Simulation summary

Q: What does r2SCAN on HSE06 geometries give for a Ge_Si-Cr_i pair in diamond cubic Si (charge +1, spin 5/2, about C2v symmetry, nucleus: Si with 3 Si at 2.33 to 2.41 Å, 1 Ge at 2.46 Å and 1 Cr at 2.49 Å, 2.49 Å from the atom with the most spin, mean of 2 alike) (remark: the isotropic part lacks core polarization)?
A: The isotropic ²⁹Si hyperfine coupling a is 6.54 MHz and the axial ²⁹Si hyperfine coupling b (A∥ = a + 2b) is 0.90 MHz.

Q: What does r2SCAN on HSE06 geometries give for an O_C-v_Si pair in zinc blende SiC (3C polytype, charge -1, spin 1/2, about Cs symmetry, nucleus: Si with 4 C at 1.83 to 1.91 Å, 1.83 Å from the atom with the most spin) (remark: the isotropic part lacks core polarization)?
A: The isotropic ²⁹Si hyperfine coupling a is 28.7 MHz and the axial ²⁹Si hyperfine coupling b (A∥ = a + 2b) is 0.52 MHz.

Task: estimate the DD-PBE0 on HSE06 geometries result for a v_O-v_O pair in Si2N2O in No. 36 (charge -1, spin 1/2, about Cs symmetry, nucleus: Si with 3 N at 1.76 to 1.80 Å and 1 Si at 2.44 Å, 2.85 Å from the atom with the most spin, mean of 2 alike) (remark: the isotropic part lacks core polarization).
Answer: isotropic ²⁹Si hyperfine coupling a -8.96 MHz and axial ²⁹Si hyperfine coupling b (A∥ = a + 2b) -7.84 MHz

Task: estimate the HSE result for the point defect Pt_i in beta-Si3N4 (charge +1, spin 1/2, about Ci symmetry, nucleus: Si with 4 N at 1.71 to 1.77 Å, 2.84 Å from the atom with the most spin, mean of 2 alike) (remark: the isotropic part lacks core polarization).
Answer: isotropic ²⁹Si hyperfine coupling a -1.16 MHz and axial ²⁹Si hyperfine coupling b (A∥ = a + 2b) -0.56 MHz

Q: What does r2SCAN on HSE06 geometries give for the point defect N_Si in zinc blende SiGe in No. 216 (an ordered alloy, charge 0, spin 1/2, about Td symmetry, nucleus: Si with 4 Ge at 2.39 to 2.44 Å, 2.44 Å from the atom with the most spin, mean of 12 alike) (remark: rough, as it's sensitive to the k-mesh; the isotropic part lacks core polarization)?
A: The isotropic ²⁹Si hyperfine coupling a is -5.27 MHz and the axial ²⁹Si hyperfine coupling b (A∥ = a + 2b) is -0.96 MHz.

Q: What does DD-PBE0 on HSE06 geometries give for the point defect Ge_Si in low quartz (SiO2) (charge -1, spin 1/2, about C1 symmetry, nucleus: Si with 4 O at 1.60 to 1.64 Å, 2.97 Å from the atom with the most spin) (remark: a lower, rearranged state exists; the isotropic part lacks core polarization)?
A: The isotropic ²⁹Si hyperfine coupling a is 13.3 MHz and the axial ²⁹Si hyperfine coupling b (A∥ = a + 2b) is -0.50 MHz.

Q: What does PBEsol on HSE06 geometries give for a v_O-v_O pair in HfSiO4 in No. 141 (charge -3, spin 1/2, about C1 symmetry, nucleus: Si with 4 O at 1.59 to 1.64 Å, 3.21 Å from the atom with the most spin) (remark: the isotropic part lacks core polarization)?
A: The isotropic ²⁹Si hyperfine coupling a is -21.5 MHz and the axial ²⁹Si hyperfine coupling b (A∥ = a + 2b) is -1.30 MHz.